DFT results

## InGaZnO4 with an amorphous structure, In atom (neighbours O at 1.99, 2.04, 2.06 and 2.14 Å; nearest metal Zn at 3.09 Å; 2.47 Å from the defect) at an O vacancy (charge +2; the missing O was bonded to 2 In and 1 Ga; nearest metals In at 2.3 Å, In at 2.5 Å, Ga at 3.0 Å, In at 3.2 Å and Ga at 3.4 Å)
r²SCAN results
remark: not checked against measurements; a learned potential made the glass; without the cell's charged background, about 0.2 eV higher per unit of positive charge; with the core hole its sign may differ
initial-state In 1s binding-energy shift (relative to its element's mean in the defect-free film): 0.67 eV
initial-state In 1s binding-energy shift (relative to the same atom without the defect): 0.80 eV